First-principles data

Task: estimate the LAK result for Rb2AgAuTe2 (P-6m2).
Answer: volume 35.8 A^3/atom

Task: estimate the PET-OMat-S+D3(BJ) (machine-learned potential) result for Li2InGaS3Se (P1).
Answer: volume 21.6 A^3/atom